We ran rev-vdW-DF2 on Pt on Ti(0001) in pseudomorphic registry (remark: the same calculation in r2SCAN+rVV10 missed its lab check on wetting; the slab's magnetism may be an artefact) and found that its energy change per atom on transferring metal from its unstrained bulk to monolayer 1 (negative when it wets) is -1.45 eV, its differential formation energy per atom of monolayer 2 (reference: unstrained bulk metal) is 0.36 eV, its differential formation energy per atom of monolayer 3 (reference: unstrained bulk metal) is 0.26 eV, its change in surface energy on adding the first monolayer, relative to the bulk metal is -3.16 J m⁻² and its overlayer-to-subsurface energy difference per atom, E_sub − E_surf, for the first ML capped by one substrate layer is 0.36 eV.
We ran rev-vdW-DF2 on Rh on Pd(100) in pseudomorphic registry (remark: the same calculation in r2SCAN+rVV10 missed its lab check on wetting) and found that its energy change per atom on transferring metal from its unstrained bulk to monolayer 1 (negative when it wets) is 0.59 eV, its differential formation energy per atom of monolayer 2 (reference: unstrained bulk metal) is -0.08 eV, its differential formation energy per atom of monolayer 3 (reference: unstrained bulk metal) is -0.01 eV, its change in surface energy on adding the first monolayer, relative to the bulk metal is 1.24 J m⁻², its binding energy per atom of the first monolayer relative to free atoms (positive = bound) is 5.52 eV and its overlayer-to-subsurface energy difference per atom, E_sub − E_surf, for the first ML capped by one substrate layer is -0.40 eV.
When Os on V(100) in pseudomorphic registry is calculated with r2SCAN+rVV10 (remark: this method missed its lab check on wetting; the slab's magnetism may be an artefact), the energy change per atom on transferring metal from its unstrained bulk to monolayer 1 (negative when it wets) is -0.37 eV, the differential formation energy per atom of monolayer 2 (reference: unstrained bulk metal) is 1.14 eV, the differential formation energy per atom of monolayer 3 (reference: unstrained bulk metal) is 0.39 eV, the change in surface energy on adding the first monolayer, relative to the bulk metal is -0.67 J m⁻², the binding energy per atom of the first monolayer relative to free atoms (positive = bound) is 8.93 eV and the overlayer-to-subsurface energy difference per atom, E_sub − E_surf, for the first ML capped by one substrate layer is -0.68 eV.
We ran GGA-PBEsol on Mo on Pd(110) in pseudomorphic registry (remark: the same calculation in r2SCAN+rVV10 missed its lab check on wetting) and found that its energy change per atom on transferring metal from its unstrained bulk to monolayer 1 (negative when it wets) is 0.76 eV, its differential formation energy per atom of monolayer 2 (reference: unstrained bulk metal) is 0.05 eV, its differential formation energy per atom of monolayer 3 (reference: unstrained bulk metal) is 0.37 eV, its change in surface energy on adding the first monolayer, relative to the bulk metal is 1.15 J m⁻², its binding energy per atom of the first monolayer relative to free atoms (positive = bound) is 6.36 eV and its overlayer-to-subsurface energy difference per atom, E_sub − E_surf, for the first ML capped by one substrate layer is -0.99 eV.
When a coherently strained Mg film on clean Ti-terminated TiN(111) is calculated with GGA-PBEsol (remark: the same calculation in r2SCAN+rVV10 missed its lab check on wetting; the slab's magnetism may be an artefact), the energy change per atom on transferring metal from its unstrained bulk to monolayer 1 (negative when it wets) is -0.63 eV, the differential formation energy per atom of monolayer 2 (reference: unstrained bulk metal) is -0.05 eV, the differential formation energy per atom of monolayer 3 (reference: unstrained bulk metal) is 0.01 eV, the change in surface energy on adding the first monolayer, relative to the bulk metal is -1.31 J m⁻² and the binding energy per atom of the first monolayer relative to free atoms (positive = bound) is 2.35 eV.
We ran rev-vdW-DF2 on pseudomorphic Au/TiC(100) with a clean substrate surface (remark: the same calculation in r2SCAN+rVV10 missed its lab check on wetting) and found that its energy change per atom on transferring metal from its unstrained bulk to monolayer 1 (negative when it wets) is 0.39 eV, its differential formation energy per atom of monolayer 2 (reference: unstrained bulk metal) is -0.44 eV, its differential formation energy per atom of monolayer 3 (reference: unstrained bulk metal) is 0.08 eV, its change in surface energy on adding the first monolayer, relative to the bulk metal is 0.67 J m⁻² and its binding energy per atom of the first monolayer relative to free atoms (positive = bound) is 2.98 eV.
We ran GGA-PBEsol on Ni on Cu(100) in pseudomorphic registry (remark: the same calculation in r2SCAN+rVV10 missed its lab check on wetting) and found that its energy change per atom on transferring metal from its unstrained bulk to monolayer 1 (negative when it wets) is 0.44 eV, its differential formation energy per atom of monolayer 2 (reference: unstrained bulk metal) is -0.08 eV, its differential formation energy per atom of monolayer 3 (reference: unstrained bulk metal) is 0.01 eV, its change in surface energy on adding the first monolayer, relative to the bulk metal is 1.10 J m⁻², its binding energy per atom of the first monolayer relative to free atoms (positive = bound) is 5.02 eV and its overlayer-to-subsurface energy difference per atom, E_sub − E_surf, for the first ML capped by one substrate layer is -0.38 eV.
We ran r2SCAN+rVV10 on Ag on Ir(111) in pseudomorphic registry (remark: this method missed its lab check on wetting) and found that its energy change per atom on transferring metal from its unstrained bulk to monolayer 1 (negative when it wets) is -0.23 eV, its differential formation energy per atom of monolayer 2 (reference: unstrained bulk metal) is 0.02 eV, its differential formation energy per atom of monolayer 3 (reference: unstrained bulk metal) is 0.08 eV, its change in surface energy on adding the first monolayer, relative to the bulk metal is -0.58 J m⁻², its binding energy per atom of the first monolayer relative to free atoms (positive = bound) is 3.40 eV and its overlayer-to-subsurface energy difference per atom, E_sub − E_surf, for the first ML capped by one substrate layer is 0.90 eV.
We ran RPBE on Ag on Au(110) in pseudomorphic registry (remark: the same calculation in r2SCAN+rVV10 missed its lab check on wetting) and found that its energy change per atom on transferring metal from its unstrained bulk to monolayer 1 (negative when it wets) is -0.10 eV, its differential formation energy per atom of monolayer 2 (reference: unstrained bulk metal) is 0.03 eV, its differential formation energy per atom of monolayer 3 (reference: unstrained bulk metal) is -0.03 eV, its change in surface energy on adding the first monolayer, relative to the bulk metal is -0.13 J m⁻², its binding energy per atom of the first monolayer relative to free atoms (positive = bound) is 2.12 eV and its overlayer-to-subsurface energy difference per atom, E_sub − E_surf, for the first ML capped by one substrate layer is -0.03 eV.
We ran rev-vdW-DF2 on pseudomorphic Cu on Ir(100) (remark: the same calculation in r2SCAN+rVV10 missed its lab check on wetting) and found that its energy change per atom on transferring metal from its unstrained bulk to monolayer 1 (negative when it wets) is -0.53 eV, its differential formation energy per atom of monolayer 2 (reference: unstrained bulk metal) is 0.04 eV, its differential formation energy per atom of monolayer 3 (reference: unstrained bulk metal) is -0.01 eV, its change in surface energy on adding the first monolayer, relative to the bulk metal is -1.15 J m⁻², its binding energy per atom of the first monolayer relative to free atoms (positive = bound) is 4.13 eV and its overlayer-to-subsurface energy difference per atom, E_sub − E_surf, for the first ML capped by one substrate layer is 1.10 eV.
We ran RPBE on pseudomorphic Ti/ZrN(100) with a clean substrate surface (remark: the same calculation in r2SCAN+rVV10 missed its lab check on wetting) and found that its energy change per atom on transferring metal from its unstrained bulk to monolayer 1 (negative when it wets) is 0.43 eV, its differential formation energy per atom of monolayer 2 (reference: unstrained bulk metal) is -0.26 eV, its differential formation energy per atom of monolayer 3 (reference: unstrained bulk metal) is 0.09 eV, its change in surface energy on adding the first monolayer, relative to the bulk metal is 0.66 J m⁻² and its binding energy per atom of the first monolayer relative to free atoms (positive = bound) is 4.38 eV.
When Co on Au(111) in pseudomorphic registry is calculated with rev-vdW-DF2 (remark: the same calculation in r2SCAN+rVV10 missed its lab check on wetting), the energy change per atom on transferring metal from its unstrained bulk to monolayer 1 (negative when it wets) is 1.38 eV, the differential formation energy per atom of monolayer 2 (reference: unstrained bulk metal) is 0.10 eV, the differential formation energy per atom of monolayer 3 (reference: unstrained bulk metal) is 0.50 eV, the change in surface energy on adding the first monolayer, relative to the bulk metal is 2.99 J m⁻², the binding energy per atom of the first monolayer relative to free atoms (positive = bound) is 3.79 eV and the overlayer-to-subsurface energy difference per atom, E_sub − E_surf, for the first ML capped by one substrate layer is -0.66 eV.
When a coherently strained Ag film on clean Ti-terminated TiN(111) is calculated with GGA-PBEsol (remark: the same calculation in r2SCAN+rVV10 missed its lab check on wetting; the slab's magnetism may be an artefact), the energy change per atom on transferring metal from its unstrained bulk to monolayer 1 (negative when it wets) is -0.59 eV, the differential formation energy per atom of monolayer 2 (reference: unstrained bulk metal) is -0.01 eV, the differential formation energy per atom of monolayer 3 (reference: unstrained bulk metal) is 0.07 eV, the change in surface energy on adding the first monolayer, relative to the bulk metal is -1.21 J m⁻² and the binding energy per atom of the first monolayer relative to free atoms (positive = bound) is 3.67 eV.
When Ru on Cu(100) in pseudomorphic registry is calculated with rev-vdW-DF2 (remark: the same calculation in r2SCAN+rVV10 missed its lab check on wetting), the energy change per atom on transferring metal from its unstrained bulk to monolayer 1 (negative when it wets) is 1.03 eV, the differential formation energy per atom of monolayer 2 (reference: unstrained bulk metal) is 0.36 eV, the differential formation energy per atom of monolayer 3 (reference: unstrained bulk metal) is 0.29 eV, the change in surface energy on adding the first monolayer, relative to the bulk metal is 2.54 J m⁻², the binding energy per atom of the first monolayer relative to free atoms (positive = bound) is 6.13 eV and the overlayer-to-subsurface energy difference per atom, E_sub − E_surf, for the first ML capped by one substrate layer is -0.26 eV.
We ran GGA-PBEsol on pseudomorphic Mo on Os(0001) (remark: the same calculation in r2SCAN+rVV10 missed its lab check on wetting) and found that its energy change per atom on transferring metal from its unstrained bulk to monolayer 1 (negative when it wets) is 0.00 eV, its differential formation energy per atom of monolayer 2 (reference: unstrained bulk metal) is 0.35 eV, its differential formation energy per atom of monolayer 3 (reference: unstrained bulk metal) is 0.37 eV, its change in surface energy on adding the first monolayer, relative to the bulk metal is -0.01 J m⁻², its binding energy per atom of the first monolayer relative to free atoms (positive = bound) is 7.12 eV and its overlayer-to-subsurface energy difference per atom, E_sub − E_surf, for the first ML capped by one substrate layer is -0.10 eV.
When Mg on Hf(0001) in pseudomorphic registry is calculated with RPBE (remark: the same calculation in r2SCAN+rVV10 missed its lab check on wetting; the slab's magnetism may be an artefact), the energy change per atom on transferring metal from its unstrained bulk to monolayer 1 (negative when it wets) is -0.40 eV, the differential formation energy per atom of monolayer 2 (reference: unstrained bulk metal) is -0.11 eV, the differential formation energy per atom of monolayer 3 (reference: unstrained bulk metal) is -0.05 eV, the change in surface energy on adding the first monolayer, relative to the bulk metal is -0.71 J m⁻², the binding energy per atom of the first monolayer relative to free atoms (positive = bound) is 1.73 eV and the overlayer-to-subsurface energy difference per atom, E_sub − E_surf, for the first ML capped by one substrate layer is 0.82 eV.
When Co on V(110) in pseudomorphic registry is calculated with GGA-PBEsol (remark: the same calculation in r2SCAN+rVV10 missed its lab check on wetting), the energy change per atom on transferring metal from its unstrained bulk to monolayer 1 (negative when it wets) is -0.17 eV, the differential formation energy per atom of monolayer 2 (reference: unstrained bulk metal) is 0.28 eV, the change in surface energy on adding the first monolayer, relative to the bulk metal is -0.45 J m⁻², the binding energy per atom of the first monolayer relative to free atoms (positive = bound) is 5.99 eV and the overlayer-to-subsurface energy difference per atom, E_sub − E_surf, for the first ML capped by one substrate layer is 0.20 eV.
When Mo on Al(110) in pseudomorphic registry is calculated with r2SCAN+rVV10 (remark: this method missed its lab check on wetting), the energy change per atom on transferring metal from its unstrained bulk to monolayer 1 (negative when it wets) is 1.28 eV, the differential formation energy per atom of monolayer 2 (reference: unstrained bulk metal) is 0.19 eV, the differential formation energy per atom of monolayer 3 (reference: unstrained bulk metal) is 0.28 eV, the change in surface energy on adding the first monolayer, relative to the bulk metal is 1.83 J m⁻², the binding energy per atom of the first monolayer relative to free atoms (positive = bound) is 4.70 eV and the overlayer-to-subsurface energy difference per atom, E_sub − E_surf, for the first ML capped by one substrate layer is -1.54 eV.
When Ag on Re(0001) in pseudomorphic registry is calculated with GGA-PBEsol (remark: the same calculation in r2SCAN+rVV10 missed its lab check on wetting), the energy change per atom on transferring metal from its unstrained bulk to monolayer 1 (negative when it wets) is -0.28 eV, the differential formation energy per atom of monolayer 2 (reference: unstrained bulk metal) is -0.01 eV, the differential formation energy per atom of monolayer 3 (reference: unstrained bulk metal) is 0.01 eV, the change in surface energy on adding the first monolayer, relative to the bulk metal is -0.67 J m⁻², the binding energy per atom of the first monolayer relative to free atoms (positive = bound) is 3.36 eV and the overlayer-to-subsurface energy difference per atom, E_sub − E_surf, for the first ML capped by one substrate layer is 1.65 eV.
We ran GGA-PBEsol on Ta on Au(110) in pseudomorphic registry (remark: the same calculation in r2SCAN+rVV10 missed its lab check on wetting) and found that its energy change per atom on transferring metal from its unstrained bulk to monolayer 1 (negative when it wets) is 1.32 eV, its differential formation energy per atom of monolayer 2 (reference: unstrained bulk metal) is 0.04 eV, its differential formation energy per atom of monolayer 3 (reference: unstrained bulk metal) is 0.09 eV, its change in surface energy on adding the first monolayer, relative to the bulk metal is 1.79 J m⁻², its binding energy per atom of the first monolayer relative to free atoms (positive = bound) is 7.61 eV and its overlayer-to-subsurface energy difference per atom, E_sub − E_surf, for the first ML capped by one substrate layer is -1.28 eV.
When pseudomorphic W/ZrN(100) with a clean substrate surface is calculated with rev-vdW-DF2 (remark: the same calculation in r2SCAN+rVV10 missed its lab check on wetting), the energy change per atom on transferring metal from its unstrained bulk to monolayer 1 (negative when it wets) is 2.62 eV, the differential formation energy per atom of monolayer 2 (reference: unstrained bulk metal) is -1.05 eV, the differential formation energy per atom of monolayer 3 (reference: unstrained bulk metal) is 0.47 eV, the change in surface energy on adding the first monolayer, relative to the bulk metal is 4.01 J m⁻² and the binding energy per atom of the first monolayer relative to free atoms (positive = bound) is 6.11 eV.
We ran r2SCAN+rVV10 on Os on Ni(111) in pseudomorphic registry (remark: this method missed its lab check on wetting; the program warned about an electronic state) and found that its energy change per atom on transferring metal from its unstrained bulk to monolayer 1 (negative when it wets) is 1.15 eV, its differential formation energy per atom of monolayer 2 (reference: unstrained bulk metal) is 1.28 eV, its differential formation energy per atom of monolayer 3 (reference: unstrained bulk metal) is 1.31 eV, its change in surface energy on adding the first monolayer, relative to the bulk metal is 3.56 J m⁻², its binding energy per atom of the first monolayer relative to free atoms (positive = bound) is 7.41 eV and its overlayer-to-subsurface energy difference per atom, E_sub − E_surf, for the first ML capped by one substrate layer is 0.11 eV.
When pseudomorphic Cu on Al(111) is calculated with GGA-PBEsol (remark: the same calculation in r2SCAN+rVV10 missed its lab check on wetting), the energy change per atom on transferring metal from its unstrained bulk to monolayer 1 (negative when it wets) is 0.23 eV, the differential formation energy per atom of monolayer 2 (reference: unstrained bulk metal) is 0.20 eV, the differential formation energy per atom of monolayer 3 (reference: unstrained bulk metal) is 0.21 eV, the change in surface energy on adding the first monolayer, relative to the bulk metal is 0.52 J m⁻², the binding energy per atom of the first monolayer relative to free atoms (positive = bound) is 3.85 eV and the overlayer-to-subsurface energy difference per atom, E_sub − E_surf, for the first ML capped by one substrate layer is -0.35 eV.
When Nb on Rh(110) in pseudomorphic registry is calculated with rev-vdW-DF2 (remark: the same calculation in r2SCAN+rVV10 missed its lab check on wetting), the energy change per atom on transferring metal from its unstrained bulk to monolayer 1 (negative when it wets) is -0.60 eV, the differential formation energy per atom of monolayer 2 (reference: unstrained bulk metal) is 0.22 eV, the differential formation energy per atom of monolayer 3 (reference: unstrained bulk metal) is 0.20 eV, the change in surface energy on adding the first monolayer, relative to the bulk metal is -0.94 J m⁻² and the overlayer-to-subsurface energy difference per atom, E_sub − E_surf, for the first ML capped by one substrate layer is -0.76 eV.